At the r²SCAN level, La₂AgZn₃Al₄ (P4̄m2) shows a plasma frequency of 4.51 eV, a rms Fermi velocity of 6.83 ×10⁵ m/s, a resistivity times mean free path of 16.9 ×10⁻¹⁶ Ω m², a lowest plasma frequency of 4.01 eV, a highest plasma frequency of 4.73 eV and a resistivity times mean free path along best axis of 15.5 ×10⁻¹⁶ Ω m². According to r²SCAN, Ti₈CO₄ (P4̄m2) has a plasma frequency of 2.23 eV, a rms Fermi velocity of 1.72 ×10⁵ m/s, a resistivity times mean free path of 19.4 ×10⁻¹⁶ Ω m², a lowest plasma frequency of 2.21 eV, a highest plasma frequency of 2.26 eV and a resistivity times mean free path along best axis of 19.1 ×10⁻¹⁶ Ω m². According to r²SCAN+rVV10, YRhBi₂ (P4/nmm) has a plasma frequency of 5.13 eV, a rms Fermi velocity of 6.98 ×10⁵ m/s, a resistivity times mean free path of 14.4 ×10⁻¹⁶ Ω m², a lowest plasma frequency of 3.51 eV, a highest plasma frequency of 5.77 eV and a resistivity times mean free path along best axis of 11.7 ×10⁻¹⁶ Ω m². At the r²SCAN level, LaNi₂Zn (Pmmn) shows a plasma frequency of 3.70 eV, a rms Fermi velocity of 4.49 ×10⁵ m/s, a resistivity times mean free path of 17.4 ×10⁻¹⁶ Ω m², a lowest plasma frequency of 2.14 eV, a highest plasma frequency of 4.65 eV and a resistivity times mean free path along best axis of 12.0 ×10⁻¹⁶ Ω m². At the r²SCAN+rVV10 level, MnIrSb₆ (C2/m) shows a plasma frequency of 2.33 eV, a rms Fermi velocity of 4.10 ×10⁵ m/s, a resistivity times mean free path of 39.7 ×10⁻¹⁶ Ω m², a lowest plasma frequency of 2.12 eV, a highest plasma frequency of 2.52 eV and a resistivity times mean free path along best axis of 34.3 ×10⁻¹⁶ Ω m². At the r²SCAN level, CeMgPd₅P₂ (P4/mmm) shows a plasma frequency of 3.14 eV, a rms Fermi velocity of 5.26 ×10⁵ m/s, a resistivity times mean free path of 27.5 ×10⁻¹⁶ Ω m², a lowest plasma frequency of 2.57 eV, a highest plasma frequency of 3.39 eV and a resistivity times mean free path along best axis of 24.1 ×10⁻¹⁶ Ω m². At the r²SCAN level, LaYZnIn (F4̄3m) shows a plasma frequency of 3.22 eV, a rms Fermi velocity of 3.67 ×10⁵ m/s and a resistivity times mean free path of 19.8 ×10⁻¹⁶ Ω m². At the r²SCAN level, Ca2RhIrZn (Imm2) shows a plasma frequency of 4.13 eV, a rms Fermi velocity of 5.32 ×10⁵ m/s, a resistivity times mean free path of 16.7 ×10⁻¹⁶ Ω m², a lowest plasma frequency of 2.69 eV, a highest plasma frequency of 5.37 eV and a resistivity times mean free path along best axis of 10.4 ×10⁻¹⁶ Ω m². At the r²SCAN level, HfTiCSe (P3̄m1) shows a plasma frequency of 2.57 eV, a rms Fermi velocity of 4.59 ×10⁵ m/s, a resistivity times mean free path of 37.1 ×10⁻¹⁶ Ω m², a lowest plasma frequency of 1.99 eV, a highest plasma frequency of 2.81 eV and a resistivity times mean free path along best axis of 30.9 ×10⁻¹⁶ Ω m². According to r²SCAN, Sr₂ScZrO₆ (P2₁/c) has a plasma frequency of 1.17 eV, a rms Fermi velocity of 1.05 ×10⁵ m/s, a resistivity times mean free path of 40.5 ×10⁻¹⁶ Ω m², a lowest plasma frequency of 1.11 eV, a highest plasma frequency of 1.20 eV and a resistivity times mean free path along best axis of 38.0 ×10⁻¹⁶ Ω m². At the r²SCAN level, ZrFe₂CP (Cmcm) shows a plasma frequency of 1.89 eV, a rms Fermi velocity of 1.83 ×10⁵ m/s, a resistivity times mean free path of 28.0 ×10⁻¹⁶ Ω m², a lowest plasma frequency of 1.85 eV, a highest plasma frequency of 1.95 eV and a resistivity times mean free path along best axis of 25.9 ×10⁻¹⁶ Ω m². At the r²SCAN level, elemental mercury (Hg) (Cmmm) shows a plasma frequency of 7.37 eV, a rms Fermi velocity of 14.1 ×10⁵ m/s, a resistivity times mean free path of 13.0 ×10⁻¹⁶ Ω m², a lowest plasma frequency of 6.96 eV, a highest plasma frequency of 8.08 eV and a resistivity times mean free path along best axis of 10.8 ×10⁻¹⁶ Ω m². According to r²SCAN, ditungsten trinitride (W₂N₃) (Cm) has a plasma frequency of 0.92 eV, a rms Fermi velocity of 3.81 ×10⁵ m/s, a resistivity times mean free path of 241 ×10⁻¹⁶ Ω m², a lowest plasma frequency of 0.74 eV, a highest plasma frequency of 1.06 eV and a resistivity times mean free path along best axis of 193 ×10⁻¹⁶ Ω m². According to r²SCAN, Sc₂PtSn (P4/mmm) has a plasma frequency of 4.58 eV, a rms Fermi velocity of 6.11 ×10⁵ m/s, a resistivity times mean free path of 14.8 ×10⁻¹⁶ Ω m², a lowest plasma frequency of 4.53 eV, a highest plasma frequency of 4.61 eV and a resistivity times mean free path along best axis of 14.5 ×10⁻¹⁶ Ω m². According to r²SCAN, Ag₃Au₃In (P6₃/m) has a plasma frequency of 6.39 eV, a rms Fermi velocity of 10.6 ×10⁵ m/s, a resistivity times mean free path of 13.4 ×10⁻¹⁶ Ω m², a lowest plasma frequency of 5.71 eV, a highest plasma frequency of 7.57 eV and a resistivity times mean free path along best axis of 9.85 ×10⁻¹⁶ Ω m². According to r²SCAN, In12GaSn3 (P4/mmm) has a plasma frequency of 8.61 eV, a rms Fermi velocity of 13.1 ×10⁵ m/s, a resistivity times mean free path of 9.14 ×10⁻¹⁶ Ω m², a lowest plasma frequency of 7.84 eV, a highest plasma frequency of 8.97 eV and a resistivity times mean free path along best axis of 8.47 ×10⁻¹⁶ Ω m². At the r²SCAN+rVV10 level, La4BiAsSe2 (P2/m) shows a plasma frequency of 3.38 eV, a rms Fermi velocity of 5.63 ×10⁵ m/s, a resistivity times mean free path of 25.3 ×10⁻¹⁶ Ω m², a lowest plasma frequency of 3.24 eV, a highest plasma frequency of 3.62 eV and a resistivity times mean free path along best axis of 22.4 ×10⁻¹⁶ Ω m². At the r²SCAN level, FeRhIrPt (Pmmm) shows a plasma frequency of 4.96 eV, a rms Fermi velocity of 4.38 ×10⁵ m/s, a resistivity times mean free path of 9.66 ×10⁻¹⁶ Ω m², a lowest plasma frequency of 4.78 eV, a highest plasma frequency of 5.08 eV and a resistivity times mean free path along best axis of 8.68 ×10⁻¹⁶ Ω m². According to r²SCAN, NdIr₅ (P6/mmm) has a plasma frequency of 5.41 eV, a rms Fermi velocity of 4.06 ×10⁵ m/s, a resistivity times mean free path of 7.52 ×10⁻¹⁶ Ω m², a lowest plasma frequency of 4.85 eV, a highest plasma frequency of 6.38 eV and a resistivity times mean free path along best axis of 5.61 ×10⁻¹⁶ Ω m². At the r²SCAN level, YZn₉In₂ (R3̄m) shows a plasma frequency of 5.29 eV, a rms Fermi velocity of 7.68 ×10⁵ m/s, a resistivity times mean free path of 14.4 ×10⁻¹⁶ Ω m², a lowest plasma frequency of 4.47 eV, a highest plasma frequency of 5.66 eV and a resistivity times mean free path along best axis of 12.5 ×10⁻¹⁶ Ω m². According to r²SCAN+rVV10, LaAcTh2Sb4 (P2/m) has a plasma frequency of 3.76 eV, a rms Fermi velocity of 6.34 ×10⁵ m/s, a resistivity times mean free path of 22.6 ×10⁻¹⁶ Ω m², a lowest plasma frequency of 3.65 eV, a highest plasma frequency of 3.88 eV and a resistivity times mean free path along best axis of 21.6 ×10⁻¹⁶ Ω m². At the r²SCAN level, Sc₂ZrCu₉ (R3̄m) shows a plasma frequency of 3.76 eV, a rms Fermi velocity of 3.12 ×10⁵ m/s, a resistivity times mean free path of 11.7 ×10⁻¹⁶ Ω m², a lowest plasma frequency of 3.74 eV, a highest plasma frequency of 3.77 eV and a resistivity times mean free path along best axis of 11.1 ×10⁻¹⁶ Ω m². According to r²SCAN, MgIn₅Sn₄ (P4/mmm) has a plasma frequency of 8.30 eV, a rms Fermi velocity of 12.2 ×10⁵ m/s, a resistivity times mean free path of 9.08 ×10⁻¹⁶ Ω m², a lowest plasma frequency of 8.17 eV, a highest plasma frequency of 8.37 eV and a resistivity times mean free path along best axis of 8.97 ×10⁻¹⁶ Ω m². At the r²SCAN level, Sr₈In₂Sn (Immm) shows a plasma frequency of 1.77 eV, a rms Fermi velocity of 3.81 ×10⁵ m/s, a resistivity times mean free path of 62.1 ×10⁻¹⁶ Ω m², a lowest plasma frequency of 1.23 eV, a highest plasma frequency of 2.25 eV and a resistivity times mean free path along best axis of 40.8 ×10⁻¹⁶ Ω m².